Simulation summary

SrPbHgO2Cl2 in Cm, on the lattice of BaPbHgO2Cl2; DFT-PBEsol; calculated band gap 2.76 eV
intermetallic Ti₄MoWNi₂ in P4/mmm, no. 123; DFT-r2SCAN; bulk modulus 176 GPa
GeSc2HfO6 in P-6m2; vdW-DF3-opt1; volume 12.5 Å³ per atom
NaLiRaSnSe₄ in I-4, no. 82; DFT-PBEsol; onset of strong absorption (10 per μm) 2.463 eV; reflectance at 589 nm 26.43 %; refractive index at 589 nm 3.111; extinction coefficient at 589 nm 0.124; refractive index at 193 nm 1.698; extinction coefficient at 193 nm 2.007
Cd3Hg2Se2Te3 in Cm, +1.6% biaxial strain in the (001) plane; DFT-r2SCAN; energy relative to the unstrained cell 3.606 meV/atom; mean in-plane stress, positive in tension 1.170 GPa
C₆H₃Cl₃ in C2/c, no. 15, -2.4% biaxial strain parallel to (001), zero out-of-plane strain; GW (G0W0@r2SCAN); calculated band gap 6.21 eV
intermetallic Mg₄PdAg₂ in R-3m, no. 166; PET-OMat-S (machine-learned potential); formation energy -0.33 eV per atom
Y₃Cu₃SeS₅ in P31m, no. 157; DFT-r2SCAN; hole mass (harmonic mean over directions) 0.559 m_e